[PET-MAD-S 1.6 (machine-learned potential)] bcc Sr: GH = 4.42 GPa, modulus of elasticity (Hill average) = 12.09 GPa, C11 = 15.91 GPa, C12 = 14.91 GPa, C44 = 12.43 GPa, Poisson's ratio νH in the Hill approximation = 0.368 [experimental value: Sr (fcc, Fm-3m): Young's modulus 15.7 GPa (300 K, annealed); Sr (α (A1), Fm-3m): shear modulus 6.03 GPa (298 K), Poisson's ratio 0.28 (298 K)]
[DFT-PBE] anti-CdI2-type Ti2O (P-3m1), (11-20) surface, 7.4 Å film: work function Φ = 3.18 eV
[DFT-r2SCAN] TaNbAl6 (C2/m), (010) surface, 9.6 Å film: work function Φ = 4.40 eV
[DFT (LDA)] TiSnPtSe6 (titanium tin platinum selenide) (Cm), two-dimensional (2D) nanosheet, 3-layer slab: conduction band minimum below the vacuum level = 5.20 eV